Calculations on a C-on-O substitution adjacent to a Si-on-Hf substitution (CO–SiHf) in polar orthorhombic HfO<sub>2</sub> in Pca2<sub>1</sub> (net charge -1, electron spin 1/2, host O site with 4 bonds to Hf averaging 2.18 Å, symmetry close to C1) with HSE06 (remark: this charge is never the stable one; the electron may be partly the host's own) yield a net spin on all the C atoms of 0.71 electrons, a net spin on all the Hf atoms of 0.11 electrons, a net spin on all the O atoms of 0.18 electrons and a net spin on all the Si atoms of 0.00 electrons.

Calculations on an O-on-C substitution adjacent to a Sc-on-Si substitution (OC–ScSi) in 4H-SiC (4H crystal, complex on hexagonal (h) carbon and cubic (k) silicon sites, Q = 0, electron spin 1/2, roughly C1 geometry) with r²SCAN on HSE06 geometries yield a net spin on all the C atoms of 0.20 electrons, a net spin on all the O atoms of 0.10 electrons, a net spin on all the Sc atoms of 0.09 electrons and a net spin on all the Si atoms of 0.61 electrons.

With PBEsol on HSE06 geometries, we obtain for C on Ge's site next to a vacancy of Ge in diamond-cubic Ge in Fd-3m (at the measured lattice, charge -2, spin 1, about Cs symmetry) a net spin on all the C atoms of 0.34 electrons and a net spin on all the Ge atoms of 1.66 electrons.

Calculations on a substitutional Cd impurity (CdC) in C in Fd-3m (net charge +1, spin state S = 3/2, defect symmetry ~Td) with DD-PBE0 on HSE06 geometries yield a net spin on all the C atoms of 2.69 electrons and a net spin on all the Cd atoms of 0.30 electrons.

With DD-PBE0 on HSE06 geometries, we obtain for a C-on-O substitution adjacent to a Ge-on-Ga substitution (CO–GeGa) in monoclinic Ga<sub>2</sub>O<sub>3</sub> (spin-1/2 center with net charge 0 and roughly C1 symmetry, on the gallium site surrounded by 4 O at 1.84 Å on average and the oxygen site surrounded by 3 Ga at 1.87 Å on average) a net spin on all the C atoms of 0.81 electrons, a net spin on all the Ga atoms of 0.01 electrons, a net spin on all the Ge atoms of 0.02 electrons and a net spin on all the O atoms of 0.16 electrons.

With HSE06, we obtain for a C-on-Si substitution adjacent to a Zr-on-Si substitution (CSi–ZrSi) in alpha-quartz SiO<sub>2</sub> (spin-1/2 center with charge +1 and roughly C1 symmetry) a net spin on all the C atoms of 0.00 electrons, a net spin on all the O atoms of 1.01 electrons, a net spin on all the Si atoms of -0.01 electrons and a net spin on all the Zr atoms of 0.00 electrons.